Within PBE+D3(BJ), Cu substituting for Mg in perovskite KMgF3 (Pm-3m) (25% Cu) is found to have a net spin magnetisation per cell of 1 μB and a largest local spin magnetic moment μ_spin of 0.764 μB.
Zn4CdS3Te2 (R3m) was studied in PBE+D3(BJ), where its effective mass of electrons equals 0.11 m₀.
Within GGA-PBE, the ordered Ga0.5Al0.5N (010) surface (Cm) (7.9 Å film) is found to have a computed VBM–CBM gap of 2.26 eV.
Within LDA, Cu substituting for Cd (site 3 of 4) in Cd6Se5Te (R3) (1 in 12) is found to have a lattice parameter a of 7.389 Å, a c lattice constant of 20.92 Å, a mean distance between the dopant and its 4 nearest neighbours of 2.414 Å and a relative change in volume per atom of -2.841 %.